Computed values

At the DFT (PBE) level, Li2CdZnP2 (R3m) (uniaxial [1-100] strain of -4.5%) shows an average lateral strain of 0.997 %.